Calculated properties

* FeSb2 (iron diantimonide), (010)-oriented slab, about 10 Å thick: revPBE work function 4.5 eV
* monoclinic Mo1 Re1 S4 in Pm, 2D sheet, 1 layer: PBE+D3(BJ) work function 4.5 eV
* Ta2NbN3 in P-62m, (10-10) surface, 13.5 Å film: DFT-PBEsol work function 4.7 eV
* Br1 C2 I1 La2, 2D sheet: DFT-PBEsol work function 4.7 eV
* orthorhombic Al2 Co1 Pt2(010) slab in Imm2, 3.7 Å film: DFT-PBE work function 4.6 eV
* monoclinic Ge1 Pt3(010) slab in C2/m, 11.7 Å film: DFT-PBEsol work function 5.3 eV
* tetragonal Al2 Cu1 Ir1(110) slab in P4/mmm, 12.6 Å film: DFT-PBE work function 4.6 eV
* Ge2 H1 Sn2, 2D sheet, with Br for the outermost H: DFT-PBE (remark: doubtful) work function 5.8 eV
* hexagonal HfN (hafnium mononitride) in P63/mmc, (10-10) slab, 10.9 Å film: AM05 work function 3.1 eV [observed: HfN (Fm-3m): work function = 3.7 eV]
* monoclinic Al2 Co1 Ni1(100) slab in P21, 13.7 Å film: optB88-vdW work function 4.5 eV
* HfTaC2 in R-3m, (11-20) surface, 4.8 Å film: DFT (r2SCAN) work function 3.8 eV
* rhombohedral Al3 Cu1(11-20) slab in R-3m, 8.5 Å film: DFT-PBE work function 4.0 eV
* S1 Se7 Sn2 Ta2, 2D sheet: DFT-PBEsol (remark: doubtful) work function 5.2 eV
* HfTiSi4 in F222, (110) surface, 4.3 Å film: DFT-PBE work function 3.6 eV
* TiNbC2 in P4/mmm, (110) surface, 4.4 Å film: DFT-PBEsol work function 3.6 eV
* orthorhombic Ge2 Ni1 Ti1(100) slab in Pmn21, 7.7 Å film: DFT-PBEsol work function 4.4 eV